According to HSE06-D3(BJ)//r2SCAN+rVV10, the etch step (*O)2SiF(OH) + HCl(g) → (*O)SiClF(OH) + *OH (HCl breaking the Si-O back bond) on α-quartz SiO2(0001) with 9.7 geminal silanols per nm² (1.44 nm² cell) (remark: r2SCAN+rVV10 missed its lab check on barriers; a higher saddle may lie on the way; the saddle covers only part of the step) has an energy barrier from the adsorbed state of 1.74 eV, a transition-state energy relative to the separated reactants of 1.44 eV, a reverse barrier of 0.65 eV and a highest overall barrier between any state and a later state on the energy profile of 1.74 eV. According to r2SCAN, a Ga atom (bonded to 4 O; 3.79 Å from the defect) at an O vacancy (charge +2; the missing O was bonded to 1 In, 2 Ga and 1 Zn; nearest metals In at 2.3 Å, Zn at 2.3 Å, Ga at 2.4 Å, Ga at 2.7 Å and Ga at 2.9 Å) in amorphous InGaZnO4 (remark: such values missed their lab check; a learned potential made the glass; includes a lasting rearrangement of the glass) has a ⁷¹Ga quadrupolar coupling constant C_Q of -18.8 MHz and a η_Q of 0.69.